First-principles data

formula; symmetry; system; method; average outward displacement of the defect's nearest neighbors [Å]; greatest distance moved by any host atom [Å]
Rh5In7; I4mm; neutral Rh vacancy (10-fold site), 36-atom cell; r²SCAN; 0.012; 0.128